Simulation summary

rev-vdW-DF2 predicts that a parallel bilayer of GaSe-type InTe in AbbA BccB stacking (sites lettered from the bottom, anions in capitals) (remark: not checked against measurements; sensitive to the choice of valence shells) has an interlayer spacing between the facing atomic planes of 3.224 Å. DFT (r2SCAN) predicts that a Zn atom (bonded to 4 O; 2.40 Å from the defect) at interstitial H (charge +1; as a hydroxyl; nearest metals Zn at 2.4 Å, Zn at 2.4 Å, Zn at 2.7 Å, In at 2.8 Å and Ga at 2.9 Å) in amorphous InGaZnO4 of low density (5.24 g/cm³) (remark: not checked against measurements; a learned potential made the glass; includes a lasting rearrangement of the glass; without the cell's charged background, about 0.2 eV higher per unit of positive charge; with the core hole its sign may differ) has an initial-state Zn 1s binding-energy shift (relative to its element's mean in the defect-free film) of -0.23 eV and an initial-state Zn 1s binding-energy shift (relative to the same atom without the defect) of 0.07 eV. DD-PBE0 on HSE06 geometries predicts that an Ir atom occupying a Ti lattice site in tetragonal strontium titanium trioxide (charge 0, spin 1/2, about C1 symmetry, nucleus: Ti with 6 O at 1.88 to 2.03 Å, 3.91 Å from the atom with the most spin, mean of 2 alike) (remark: hardly checked against measurements for such a metal; some of the distortion may be the host's own) has an isotropic ⁴⁷Ti hyperfine coupling a of 0.84 MHz and an axial ⁴⁷Ti hyperfine coupling b (A∥ = a + 2b) of 0.11 MHz. DFT (r2SCAN) predicts that an H atom (neighbours Zn at 1.66 Å (which has 4 O), Zn at 1.67 Å (3 O); nearest O at 2.50 and 2.58 Å) at an O vacancy holding one H (charge +1; as H on metal; the missing O was bonded to 5 Zn; nearest metals Zn at 1.9 Å, Zn at 2.0 Å, Zn at 2.1 Å, Zn at 2.4 Å and Zn at 2.5 Å) in amorphous In-Zn oxide (In:Zn = 1:2) (remark: such values missed their lab check, which had only other elements; a learned potential made the glass) has a quadrupole coupling C_Q of ²H of 0.063 MHz and a field-gradient asymmetry η of 0.41. DFT (r2SCAN) predicts that Be on Ga's site next to a vacancy of Sb in zinc-blende GaSb (F-43m) (in its lowest form at each charge) (remark: not checked against measurements) has a relaxation volume (charge +2, Fermi level at the valence band top) of 16.3 Å³, a relaxation volume (charge +2, Fermi level at the conduction band bottom) of 61.5 Å³, a slope of the formation energy with tensile biaxial strain in the (001) plane (charge +2, Fermi level at the valence band top) of -63 meV/%, a slope of the formation energy with tensile strain under uniaxial stress along [110] (charge +2, Fermi level at the valence band top, minimum over orientations) of -34 meV/% and a slope of the formation energy with tensile strain under uniaxial stress along [110] (charge +2, Fermi level at the valence band top, maximum over orientations) of -27 meV/%. PBEsol on r²SCAN geometries predicts that an N vacancy (4.4 Å into the electrode from the electrode's outer plane; nearest its centre are Ta at 1.9 Å, Ta at 1.9 Å and Ta at 2.0 Å) in a stack of a-SiO2 between two TaN(001) contacts (4.0 extra O/nm²) (remark: atoms' shifts narrowly missed their lab check; one small model of the interface) has an initial-state N 1s binding-energy shift caused by the defect (mean over 2 atoms 3.1 Å from the defect's centre, the 4th highest in value of 4 sorts there) of -0.20 eV, an initial-state N 1s binding-energy shift caused by the defect (one atom 3.1 Å from the defect's centre, the 3rd highest in value of 4 sorts there) of 0.02 eV, an initial-state N 1s binding-energy shift caused by the defect (one atom 3.1 Å from the defect's centre, the 2nd highest in value of 4 sorts there) of 0.16 eV, an initial-state N 1s binding-energy shift caused by the defect (one atom 3.1 Å from the defect's centre, the highest in value of 4 sorts there) of 0.23 eV, an initial-state N 1s binding-energy shift caused by the defect (one atom 3.2 Å from the defect's centre, the lower in value of 2 sorts there) of -0.45 eV and an initial-state N 1s binding-energy shift caused by the defect (one atom 3.2 Å from the defect's centre, the higher in value of 2 sorts there) of -0.19 eV. HISS predicts that the N interstitial in diamond (carbon) (net spin 0 μB at charge +1 and 1 μB at charge 0) has a mass-weighted displacement ΔQ between the charge states (+1/0) of 0.33 amu^½ Å and a largest displacement of an atom between the charge states (+1/0) of 0.03 Å. DFT (r2SCAN) predicts that Sb migration by the vacancy mechanism in NbC (Fm-3m) (on C's site, paired with a vacancy of C) (remark: this method missed its lab check) has an activation energy of diffusion at a fixed vacancy concentration of 3.21 eV. DFT (r2SCAN) gives a vacant O site paired with a Hf atom occupying an Al lattice site in α-aluminum(III) oxide (R-3c, No. 167) (charge +1, atom: O with 3 Al at 1.86 to 1.99 Å and 1 Hf at 1.99 Å, 2.0 Å from the defect) (remark: the vacancy's electrons may be shared out unevenly) a Bader charge of O (ground state) of -1.54 e and a change in the Bader charge of O (from the perfect crystal) of 0.13 e. HSE06-D3(BJ)//r²SCAN+rVV10 with a CCSD(T) cluster correction gives the etch step (*O)3SiF + HCl(g) + NH3(g) → (*O)2SiClF + *OH + NH3(g) (HCl breaking the Si-O back bond, with NH3 as the proton's relay) on α-cristobalite SiO2(101) with 4.9 single silanols per nm² (1.63 nm² cell) (remark: r2SCAN+rVV10 missed its lab check on barriers; a higher saddle may lie on the way; the product is barely a minimum; the saddle covers only a later part of the step; the saddle covers only part of the step) a reverse barrier (from the adsorbed products) of 0.07 eV. HSE06 on r²SCAN geometries predicts that AlSb (F-43m) with O on 6.25% of the Sb sites (1.1×10²¹ cm⁻³) (periodic array of neutral dopants, at the undoped r2SCAN+rVV10 lattice, site symmetry 3m, no spin-orbit coupling) (remark: not checked against measurements) has a magnetic moment per dopant of 1 μB, a magnetic moment on O of 0.04 μB and a magnetic moment on O's neighbors of 0.15 μB. hybrid DFT (HSE06) gives the Ga_As substitutional defect near the HfO2/GaAs(110) interface (7.3 Å into the GaAs from interface 1, the upper (110) face of GaAs against HfO2, at a site bonded to 4 Ga) (remark: one site in one model) a net spin moment (charge state 0) of 0.00 μB, a length of the Ga atom's shortest bond, to Ga (charge state 0) of 2.389 Å and an intrinsic atomic orbital (IAO) charge of the Ga atom (charge state 0) of -0.17 e.